DFT results

When one Ge atom adsorbed on the (0001) face of Ru whose fcc hollows are saturated with H is calculated with transition-state theory on r2SCAN+rVV10 (remark: this method missed its lab check on barriers; the prefactor is assumed, and may be tenfold off), the surface-diffusion hop rate per path, lowest-barrier direction, 25 °C is 0.0063 s⁻¹, the surface-diffusion hop rate per path, lowest-barrier direction, 100 °C is 8.1 s⁻¹, the surface-diffusion hop rate per path, lowest-barrier direction, 250 °C is 31000 s⁻¹ and the surface-diffusion hop rate per path, lowest-barrier direction, 400 °C is 3.2e+06 s⁻¹. We ran transition-state theory on RPBE with r2SCAN+rVV10's prefactor on an isolated Au adatom on Au(111) biaxially stretched by 3% (remark: not checked against measurements; only a scale, as the barrier is under 3 kT) and found that its surface-diffusion hop rate per path, lowest-barrier direction, 400 °C is 1.4e+11 s⁻¹. When an isolated W atom adsorbed on Ir(111) covered by two pseudomorphic Ru overlayers is calculated with transition-state theory on RPBE with r2SCAN+rVV10's prefactor (remark: not checked against measurements; the added element's arrangement is assumed), the surface-diffusion hop rate per path, lowest-barrier direction, 25 °C is 550 s⁻¹, the surface-diffusion hop rate per path, lowest-barrier direction, 100 °C is 47000 s⁻¹, the surface-diffusion hop rate per path, lowest-barrier direction, 250 °C is 7.6e+06 s⁻¹ and the surface-diffusion hop rate per path, lowest-barrier direction, 400 °C is 1.3e+08 s⁻¹. We ran transition-state theory on PBEsol with r2SCAN+rVV10's prefactor on an indium adatom on tantalum (110) (remark: the same calculation in r2SCAN+rVV10 missed its lab check on barriers) and found that its surface-diffusion hop rate per path, lowest-barrier direction, 25 °C is 8.5e+09 s⁻¹, its surface-diffusion hop rate per path, lowest-barrier direction, 100 °C is 2.5e+10 s⁻¹ and its surface-diffusion hop rate per path, lowest-barrier direction, 250 °C is 8.4e+10 s⁻¹. When a single Co adatom on Al(111) with Ga in a quarter of its top layer is calculated with transition-state theory on r2SCAN+rVV10 (remark: not checked against measurements; the adatom is metastable, as it's lower once it enters or rearranges the surface; functionals disagree on its spin; the added element's arrangement is assumed), the surface-diffusion hop rate per path, lowest-barrier direction, 25 °C is 9.7e+09 s⁻¹, the surface-diffusion hop rate per path, lowest-barrier direction, 100 °C is 3.2e+10 s⁻¹ and the surface-diffusion hop rate per path, lowest-barrier direction, 250 °C is 1.3e+11 s⁻¹. We ran transition-state theory on r2SCAN+rVV10 on one Ni adatom on the Ag(111) surface biaxially compressed by 3% (remark: not checked against measurements; only a scale, as the barrier is under 3 kT) and found that its surface-diffusion hop rate per path, lowest-barrier direction, 25 °C is 2.4e+11 s⁻¹, its surface-diffusion hop rate per path, lowest-barrier direction, 100 °C is 3.7e+11 s⁻¹, its surface-diffusion hop rate per path, lowest-barrier direction, 250 °C is 5.9e+11 s⁻¹ and its surface-diffusion hop rate per path, lowest-barrier direction, 400 °C is 7.8e+11 s⁻¹. When a copper adatom on molybdenum (211) is calculated with transition-state theory on r2SCAN+rVV10 (remark: this method missed its lab check on barriers; the slab's magnetism may be an artefact), the surface-diffusion hop rate per path, lowest-barrier direction, 25 °C is 3e+06 s⁻¹, the surface-diffusion hop rate per path, lowest-barrier direction, 100 °C is 4.6e+07 s⁻¹, the surface-diffusion hop rate per path, lowest-barrier direction, 250 °C is 1e+09 s⁻¹ and the surface-diffusion hop rate per path, lowest-barrier direction, 400 °C is 5.8e+09 s⁻¹. We ran transition-state theory on RPBE with PBEsol's prefactor on one Al adatom on the Rh(111) surface biaxially compressed by 3% (remark: not checked against measurements; only a scale, as the barrier is under 3 kT) and found that its surface-diffusion hop rate per path, lowest-barrier direction, 400 °C is 2.9e+11 s⁻¹. We ran transition-state theory on HSE06//r2SCAN+rVV10 with r2SCAN+rVV10's prefactor on atomic Cr on a single ZrS2 sheet (1T polytype, isolated adatom) (remark: the same calculation in r2SCAN+rVV10 missed its lab check on barriers; the program warned about an electronic state; may depend on the cell and k-mesh) and found that its surface-diffusion hop rate per path, lowest-barrier direction, 25 °C is 160000 s⁻¹, its surface-diffusion hop rate per path, lowest-barrier direction, 100 °C is 5e+06 s⁻¹, its surface-diffusion hop rate per path, lowest-barrier direction, 250 °C is 2.6e+08 s⁻¹ and its surface-diffusion hop rate per path, lowest-barrier direction, 400 °C is 2.4e+09 s⁻¹. We ran transition-state theory on RPBE on a single Co atom adsorbed on the Cu(100) surface at 1/4 ML O coverage (remark: not checked against measurements; the search for paths was incomplete; the added element's arrangement is assumed; the prefactor is assumed, and may be tenfold off) and found that its surface-diffusion hop rate per path, lowest-barrier direction, 25 °C is 9e-11 s⁻¹, its surface-diffusion hop rate per path, lowest-barrier direction, 100 °C is 4.4e-06 s⁻¹, its surface-diffusion hop rate per path, lowest-barrier direction, 250 °C is 1.1 s⁻¹ and its surface-diffusion hop rate per path, lowest-barrier direction, 400 °C is 1100 s⁻¹. When a single W adatom on bare CoSi2(111), ending in a Si-Co-Si trilayer is calculated with transition-state theory on r2SCAN+rVV10 (remark: this method missed its lab check on barriers), the surface-diffusion hop rate per path, lowest-barrier direction, 25 °C is 2.6e-38 s⁻¹, the surface-diffusion hop rate per path, lowest-barrier direction, 100 °C is 3.5e-28 s⁻¹, the surface-diffusion hop rate per path, lowest-barrier direction, 250 °C is 1.2e-16 s⁻¹ and the surface-diffusion hop rate per path, lowest-barrier direction, 400 °C is 2.9e-10 s⁻¹. When an isolated Si atom on a single WS2 layer is calculated with transition-state theory on HSE06//r2SCAN+rVV10 with r2SCAN+rVV10's prefactor (remark: the same calculation in r2SCAN+rVV10 missed its lab check on barriers; assumes that the spin changes freely along the path), the surface-diffusion hop rate per path, lowest-barrier direction, 25 °C is 110000 s⁻¹, the surface-diffusion hop rate per path, lowest-barrier direction, 100 °C is 2.9e+06 s⁻¹, the surface-diffusion hop rate per path, lowest-barrier direction, 250 °C is 1.2e+08 s⁻¹ and the surface-diffusion hop rate per path, lowest-barrier direction, 400 °C is 9e+08 s⁻¹.